First-principles data

rev-vdW-DF2 run on clean Si(111)-2×2 with adatoms, band of the antisymmetric Si-H stretch of SiH2 bonded to two Si (one mode per cell) at the reacting site after the step Si2H6(g) → Si2H5* + H* (at an adatom and the nearest rest atom (bare Si and bare Si)), 1.5 nm² cell (remark: not checked against measurements; the product may have lower forms) finished: infrared intensity (per cell, field normal to the surface) = 0.8 km/mol